Calculated properties

crystal  symmetry  case  theory  result
monoclinic La<sub>2</sub>SO<sub>6</sub>  #15  under biaxial strain of +1.6% in the (010) plane, other dimensions fixed  CHGNet 0.3.0 (machine-learned potential)  energy relative to the unstrained cell 4.466 meV/atom; mean in-plane stress, positive in tension 3.054 GPa
orthorhombic GeSiO<sub>4</sub>  #20  uniaxial strain ∥ [001]: +2%, transverse dimensions constant  HSE06@PBE  calculated smallest direct gap 6.321 eV